DFT results

- Rh5Ge3 in Pbam: DFT (r2SCAN) dω/dP of the highest-frequency phonon 3.0 cm-1/GPa, mode Grüneisen parameter γ of the highest optical phonon 1.80, lowest Grüneisen parameter among modes from 50 cm-1 upward 0.4, bulk modulus 172 GPa